Calculated properties

| Crystal | System | Functional | Remark | Result |
|---|---|---|---|---|
| Ir substituting for one Si atom in the first atomic plane of the Si-terminated (011) surface of RhSi in the MnP-type structure | axes b < a < c | BEEF-vdW on rescaled rev-vdW-DF2 geometries | the same calculation in rev-vdW-DF2 missed its lab check on pure metals | formation energy of substitutional Ir on the Si site (referenced to the elemental solids) 2.71 eV; energy change on moving the impurity to this site from an equivalent site 4.2 Å below the surface -0.84 eV |
| P on Ta's site in amorphous Ta50C25N25 | mean over sites | DFT-r2SCAN | not checked against measurements; a learned potential made the glass | E_sub (vs. bulk P and bulk Ta) 2.12 eV |
| substitutional Zr on the Si site 2.3 Å below the Mo/Si-terminated (110) surface of tetragonal MoSi2 | Zr relaxes off the site | RPBE on rescaled rev-vdW-DF2 geometries | the same calculation in rev-vdW-DF2 missed its lab check on pure metals; a host atom moved far off its site | formation energy of substitutional Zr on the Si site (referenced to the elemental solids) 1.45 eV; energy change on moving the impurity to this site from an equivalent site 4.5 Å below the surface -0.45 eV |
| Ag in place of one Ta atom 3.3 Å below the N-terminated ε-TaN(10-11) surface | - | RPBE on rescaled rev-vdW-DF2 geometries | the same calculation in rev-vdW-DF2 missed its lab check on pure metals | formation energy of substitutional Ag on the Ta site (referenced to the elemental solids) 4.61 eV |
| B atom occupying an Ru site in amorphous Ru50Zr50 | mean over sites | PBEsol on r²SCAN geometries | not checked against measurements; a learned potential made the glass | E_sub (vs. bulk B and bulk Ru) 0.27 eV |
| Nb atom occupying an Ta site in amorphous Ta50Si20N30 | mean over sites | RPBE on r²SCAN geometries | not checked against measurements; a learned potential made the glass | E_sub (vs. bulk Nb and bulk Ta) -0.16 eV |
| S in place of one Si atom 3.8 Å below the Co/Si-terminated CoSi2(110) surface | - | BEEF-vdW on rescaled rev-vdW-DF2 geometries | the same calculation in rev-vdW-DF2 missed its lab check on pure metals | E_sub (S from H2S(g) − H2(g), Si to Si(s)) 1.01 eV |
| La on Mo's site in amorphous MoN | mean over sites | PBEsol on r²SCAN geometries | not checked against measurements; a learned potential made the glass | E_sub (vs. bulk La and bulk Mo) -0.14 eV |
| Mg atom occupying an W site in amorphous W4N | mean over sites | PBEsol on r²SCAN geometries | not checked against measurements; a learned potential made the glass | E_sub (vs. bulk Mg and bulk W) 0.81 eV |
| Zn on Ni's site in amorphous Ni60Nb40 | mean over sites | PBEsol on r²SCAN geometries | not checked against measurements; a learned potential made the glass; only 2 sites gave a value | E_sub (vs. bulk Zn and bulk Ni) 0.47 eV |
| single Pd-for-Co substitution 4.1 Å under the mixed Al–Co termination of CoAl(110) | - | rev-vdW-DF2 | this method missed its lab check on pure metals | formation energy of substitutional Pd on the Co site, referenced to solid Pd and ferromagnetic solid Co -0.16 eV |
| Ge in place of one Si atom 5.4 Å below the Sc-terminated ScSi(010) surface | axes c < a < b | RPBE on rescaled rev-vdW-DF2 geometries | the same calculation in rev-vdW-DF2 missed its lab check on pure metals; run without spin, though it may be magnetic | formation energy of substitutional Ge on the Si site (referenced to the elemental solids) 0.09 eV |